Computed values

Q: What does transition-state theory on optB88-vdW//r2SCAN+rVV10 give for dicarbonyl(cyclopentadienyl)(ethyl)ruthenium adsorbed on a full inhibitor layer of acetic acid (bound by AcOH → C2H3O2* + ½ H2; 5.6 per nm²) on clean TiN (100) facet (in-plane cell area 1.78 nm²) (remark: not checked against measurements; with estimated vibrations)?
A: The log10 of the rate constant of molecular desorption in s⁻¹ (150 °C) is 12.3.

Task: estimate the transition-state theory on r2SCAN+rVV10 result for bis(cyclopentadienyl)dimethylhafnium adsorbed on a full inhibitor layer of 3-hexyne (bound by hexyne → C6H9* + ½ H2; 2.7 per nm²) on pristine Cu(111) (in-plane cell area 1.48 nm²) (remark: not checked against measurements; with estimated vibrations).
Answer: log10 of the rate constant of molecular desorption in s⁻¹ (150 °C) 12.2